crystal	space group	theory	remark	result
NiGe deposited on GaSb(100)	-	r²SCAN	-	γ_int 0.849 J m-2
ZnCr2O4	Fd-3m	r²SCAN	-	epitaxial strain on Ni(001) (best simple symmetry-preserving lattice match) 16.3 %
Fm-3m Au(110) on a P63/mmc InGaO3(11-20) substrate, fit 2	-	r2SCAN+rVV10	this method failed a lab check: work of separation	separation work 1.17 J m-2
Cmcm Ta3N5(001) on a P21/m PbTi3O7(100) substrate	-	r2SCAN+rVV10	-	separation work 1.50 J m-2; shortest nearest-neighbor distance across the interface 2.01 Å; interface dipole barrier 1.82 eV
Pm-3m Ca3SnO(110) on F-43m AlSb(110)	-	r2SCAN+rVV10 with HSE06 band edges	-	barrier height for holes going from Ca3SnO to AlSb 0.707 eV; barrier height for electrons going from AlSb to Ca3SnO -0.607 eV
Pm-3m VTc(110) on a P63/mmc WSe2(0001) substrate	-	r2SCAN+rVV10	-	shortest nearest-neighbor distance across the interface 2.48 Å; interface dipole barrier 0.849 eV
P-6m2 ZrTe(10-10) on a Fm-3m Ir(100) substrate	-	r2SCAN+rVV10	-	separation work 2.40 J m-2; shortest nearest-neighbor distance across the interface 2.62 Å; work function of ZrTe minus that of Ir -1.08 eV
Pm-3m CuAu3(111) on P63/mmc Mg(0001)	-	r2SCAN+rVV10	-	separation work 2.45 J m-2; shortest nearest-neighbor distance across the interface 2.59 Å; work function of CuAu3 minus that of Mg 1.31 eV
P63/mmc Hf(0001) on P63/mmc MoSe2(0001)	-	r2SCAN+rVV10	this method failed a lab check: work of separation	separation work 2.26 J m-2
β-(Al0.375Ga0.625)2O3/β-Al1.25In0.25Ga0.5O3 heterojunction on β-Ga2O3(001)	-	a dielectric-dependent hybrid with spin–orbit coupling	this method failed a lab check: barrier for holes	barrier height for holes going from β-(Al0.375Ga0.625)2O3 to β-Al1.25In0.25Ga0.5O3 0.194 eV
Sn3Nb on amorphous Al2O3	-	r²SCAN	a learned potential made the glass	vacuum work function of the separated metal slab 4.27 eV; unrelaxed work of separation 0.418 J m-2
P21/c ZrO2(110) on P-1 HfZrO4(110) [baddeleyite (110)]	-	r2SCAN+rVV10	-	separation work 3.50 J m-2; shortest nearest-neighbor distance across the interface 2.05 Å; interface dipole barrier -0.0397 eV
Immm V3B4(001) on P-4m2 AlInP2(100) [zincblende (110)]	-	r2SCAN+rVV10	-	shortest nearest-neighbor distance across the interface 2.15 Å; interface dipole barrier -0.559 eV
Ho on InGaAs2(001)	-	r²SCAN	-	γ_int -3.35 J m-2
P63/mmc V2AlC(0001)/P63/mmc WSe2(0001) interface	-	r2SCAN+rVV10 with HSE06 band edges	this method failed a lab check: a barrier's change between two metals on one substrate	n-SBH 0.503 eV; p-SBH 0.913 eV
Fm-3m Rh(111) on a P-3m1 CaCd2Sb2(0001) substrate	-	r2SCAN+rVV10	-	shortest nearest-neighbor distance across the interface 2.76 Å; interface dipole barrier 1.65 eV